First-principles data

InAlBP3 (P3m1), (11-20)-oriented surface, 5.6 Å slab / LDA / ionization energy 5.07 eV
LiLaAg2P2 (P-3m1), (10-10)-oriented surface, 3.7 Å slab / HSE06 (remark: doubtful: the gap is so narrow that the bands may be crossed or inverted) / theoretical band-gap energy 0.11 eV
USeO5 (P2_1/m), sheet, 1L / r²SCAN+D3(BJ) / avg. NN distance rNN 1.726 angstrom / thickness excluding van der Waals radii 3.217 angstrom / lattice parameter a 4.306 angstrom / unit-cell edge length b 9.526 angstrom
Ta3As (I-4) / r²SCAN+SOC / density of states N(E) averaged over approximately EF ± 0.4 eV 0.513 states/eV per atom
Mg2Ag3In (P-3m1) / rVV10 / density of states N(E) averaged over approximately EF ± 0.2 eV 0.240 states/eV per atom
ZrSnS2Se2 (Cc), neutral vacancy on the Se sublattice (next to 2 Sn and 1 Zr), 24-atom cell, chemical potentials of the pure elements / PBEsol / E_f 0.93 eV
CeHg3 (P63/mmc) / PBEsol+SOC / net magnetization 0.19 μB per atom
Ca2Pt4Al3Si (P-4m2), Sn-for-Al substitution (5-fold site), 1 in every 12 substituted / LDA (remark: doubtful: it includes the strain energy of another functional's geometry) / substitution energy E_sub 0.96 eV
KCuS (Pnma), I-for-S substitution, 1 in every 8 substituted / MS0 / total spin moment per cell 1 Bohr magnetons / max. atomic spin moment ms 0.124 Bohr magnetons
BaAg2GaSn (P4/nmm), (100)-oriented surface, 4.7 Å slab / vdW-DF3-opt2 / WF 3.49 eV
Y2Pt3AuAl4 (P-4m2) / r²SCAN / density of states N(E) averaged over approximately EF ± 0.4 eV 0.539 states/eV per atom
K2VCl3F (Immm), (010)-oriented surface, 4.9 Å slab / LDA+U (remark: not the ground state) / electron affinity 1.87 eV
ordered Hf0.875Ti0.125C (P4/mmm), neutral vacancy on the Hf sublattice (site 4 of 4), simulation box of 32 atoms / r²SCAN / density of states N(E) averaged over approximately EF ± 0.4 eV 0.227 states/eV per atom
SrIr2Si2 (P4/nmm), (100) surface, 4.1 Å film / r²SCAN / avg. NN distance rNN 2.486 angstrom / z_max − z_min of the slab's atomic positions 2.585 angstrom / shortest interatomic distance d_min 2.335 angstrom
BaCaMgAu2 (I-4m2), neutral vacancy on the Ca sublattice, 25-atom cell, chemical potentials of the pure elements / r²SCAN / E_f 1.12 eV
Sc4HfTiO10 (Cm), Hg-for-Sc substitution (site 1 of 4), 1 in every 12 substituted / r²SCAN / substitution energy E_sub 10.91 eV
HfNbIn (I4mm), (110) surface, 12.5 Å film / r²SCAN+D3(BJ) / γ_surf 2.10 J m-2
In6AlP3As4 (Cm), neutral vacancy on the In sublattice (site 4 of 6), 42-atom cell, chemical potentials of the pure elements / r²SCAN+rVV10+SOC (remark: doubtful: it includes the strain energy of another functional's geometry) / E_f 2.00 eV
TiSn2Pt2Se10 (P3m1), neutral vacancy on the Sn sublattice (site 1 of 2), simulation box of 45 atoms / PBEsol / total spin moment per cell 0.000 Bohr magnetons / max. atomic spin moment ms 0.000 Bohr magnetons
YGa3 (Pm-3m), (111)-oriented surface, 12.2 Å slab / PBEsol / density of states N(E) averaged over approximately EF ± 0.2 eV 0.364 states/eV per atom
ordered GaP0.4Sb0.6 (Imm2), (010)-oriented surface, 10.3 Å slab / r²SCAN / γ_surf 0.56 J m-2
Ru2Ni3CuAl6 (P4mm), neutral antisite Cu on the Ru sublattice (site 2 of 2), simulation box of 48 atoms / r²SCAN / mean radial displacement of the defect's first coordination shell (positive outward) 0.016 angstrom / maximum atomic displacement in the host lattice 0.073 angstrom
CrAsTe (P213) / r²SCAN / lattice parameter a 6.390 angstrom
PdAl2 (Fm-3m) / LDA / density of states N(E) averaged over approximately EF ± 0.4 eV 0.386 states/eV per atom
D019 WCo3 (P6_3/mmc), Al-for-Co substitution, 1 in every 18 substituted / PBEsol / density of states N(E) averaged over approximately EF ± 0.4 eV 0.826 states/eV per atom / total spin moment per cell 0.000 Bohr magnetons / max. atomic spin moment ms 0.000 Bohr magnetons
MgMn2O8, Re substituting for Mn in a sheet, 1 in 6 / r²SCAN / lattice parameter a 5.552 angstrom / thickness excluding van der Waals radii 6.761 angstrom / average bond length at the dopant site (4 nearest neighbors) 1.725 angstrom / change in the in-plane area per atom 1.424 %
KRhO2 (R-3m) / PBEsol+DMFT / largest long-lived d-shell local moment in the paramagnetic state 0.000 Bohr magnetons / maximum equal-time d-shell moment 1.008 Bohr magnetons
Ti3Co2Al3 (P-62m), (10-10)-oriented surface, 5.8 Å slab / HSE06 (remark: doubtful: it includes the strain energy of another functional's geometry) / γ_surf 2.57 J m-2
ZrAuIn (P6_3mc), W-for-Zr substitution, 1 in every 12 substituted / r²SCAN+SOC / density of states N(E) averaged over approximately EF ± 0.4 eV 0.365 states/eV per atom
BaCaMg (I4mm), Ag-for-Mg substitution, 1 in every 9 substituted / r²SCAN+SOC / density of states N(E) averaged over approximately EF ± 0.4 eV 1.015 states/eV per atom
Y2IrRh3Ge4 (C222), Bi-for-Ge substitution (next to 1 Ge and 4 Rh), 1 in every 12 substituted / HSE06 / density of states N(E) averaged over approximately EF ± 0.4 eV 0.311 states/eV per atom
La2PdAgGe2 (P-6m2), Au-for-Ag substitution, 25% Au doping / TASK (remark: doubtful) / density of states N(E) averaged over approximately EF ± 0.4 eV 0.432 states/eV per atom